Compound  Space group  Case  Method  Calculated band-gap energy [eV]
CdSi0.9Sn0.1As2  I-42d  random mixed crystal  HSE06  1.40
A-site-ordered spinel CuInCr4Se8  -  -  r2SCAN  0.13